Within HSE06, a (100)-oriented film of platinum tin selenide (PtSnSe) (ca. 9 Å thick, outermost tin exchanged for germanium) is found to have an electron affinity of 4.6 eV.
A freestanding sheet of BiSF in P3m1, trigonal (1-layer) was studied in HSE12 (remark: doubtful), where its electron affinity equals 4.7 eV.
The (1 1 0) facet of rubidium hafnium telluride (Rb4HfTe4) in I-42m, tetragonal (20.9 Å thick) was studied in HSE06, where its electron affinity equals 1.7 eV.
Within LDA, the (010) surface of HgZn4Te5 in Imm2 (10.9 Å film) is found to have an electron affinity of 4.0 eV.
Within r²SCAN+rVV10, the (11-20) surface of MgCuP in P63mc (9.9 Å film) (remark: doubtful: the cells may differ in a second way, such as a distortion that only some of them made, so their differences needn't come from the stated change) is found to have an electron affinity of 3.1 eV.
Within PBEsol, the (110) surface of Sr2OTe in Cmcm (16.2 Å film) is found to have an electron affinity of 2.6 eV.
YBO2Se(1 0 0) in Cmc21, orthorhombic (11.2 Å thick) was studied in TASK, where its electron affinity equals 1.3 eV.
Within LDA, a sheet of Pb2CdI6 in P-31m (1 layer) is found to have an electron affinity of 4.1 eV.
Within HSE06, Ag2HgSiS3Te(0 1 0) in Cm, monoclinic (4.0 Å thick) is found to have an electron affinity of 3.5 eV.
Within TASK, the (11-20) surface of Ga5P2Sb3 in R3m (8.3 Å film) is found to have an electron affinity of 3.5 eV.
Within optB88-vdW, ST12 germanium(1 0 0) (d_slab = 8.9 Å, hydrogen termination) is found to have an electron affinity of 4.0 eV.
A neutral Co-site vacancy (VCo) in a sheet of CoTeI (supercell size: 36 atoms) was studied in PBEsol (remark: doubtful), where its electron affinity equals 4.6 eV.
The (1 0 0) facet of strontium technetium oxide (SrTcO3) in C2/m, monoclinic (18.2 Å thick) was studied in BLYP, where its electron affinity equals 2.9 eV.
A freestanding sheet of Si2Te2I in P-1, triclinic (4 layers thick) was studied in mTASK, where its electron affinity equals 2.6 eV.
Within SOGGA, the (1 1 0) facet of indium tin iodide (InSnI3) in C2/m, monoclinic (17.2 Å thick) is found to have an electron affinity of 3.8 eV.
A freestanding sheet of SbAsTe3 in C2/m, monoclinic (1-layer) was studied in rVV10, where its electron affinity equals 4.4 eV.